## MgBeSe2(0 1 0) surface (Cm), d_slab = 3.8 Å
DFT-PBEsol results
calculated smallest valence-to-conduction band gap at the same k-point: 3.248 eV

## CdInAlSe4 (I-4), S_Se center, sublattice concentration 1/20
DFT-PBEsol results
substitution energy: -0.2 eV

## In3P2As (Cc), (010) surface, 18.9 Å film
DFT-r2SCAN results
electron affinity χ: 4.2 eV

## NbPd4(1 0 0) surface (I4/m), d_slab = 15.6 Å
DFT-PBEsol results
DOS near EF (about ±0.2 eV): 0.699 states/eV per atom

## LaIrGa3(1 0 0) surface (I4mm), d_slab = 4.3 Å
DFT-r2SCAN results
calculated energy gap: 0.0 eV

## Co2PtCu2(1 1 0) surface (Immm), d_slab = 6.3 Å
DFT-HSE06 results
remark: doubtful: the cells may be in different spin or electronic states, so their differences needn't come from the stated change
magnetic moment per atom: 0.9 μB/atom

## La2Zn4Ga3Sn (C222), Zr_La center, sublattice concentration 1/6
DFT-r2SCAN results
substitution energy: 2.4 eV

## Sr2AuBiO6 (C2/m)
DFT-HSE06 results
unit-cell edge length a: 11.39 Å
lattice constant b: 5.563 Å
c: 5.183 Å